Crystal, Case, Method, Remark, Nuclear quadrupole coupling constant C_Q of ¹⁷O [MHz]
amorphous InGaZnO4, "O atom (bonded to 3 In and 1 Ga; 2.80 Å from the defect) at interstitial H (charge -1; as H on metal; nearest metals In at 1.7 Å, Ga at 1.9 Å, Ga at 2.9 Å, In at 3.4 Å and In at 3.5 Å)", HSE06 on r2SCAN geometries, such values missed their lab check; a learned potential made the glass; usually not the lowest form at this charge, -2.92